First-principles data

Ge1 Hf1 O8 Zr2 (space group #38), at 6 GPa by DFT-r2SCAN → longest Zr bond length in the first coordination shell 2.049 Å, ΔV/V0 -3.183 %
Ge1 Sn2 (space group #119) by DFT-PBE → E_form 0.04 eV/atom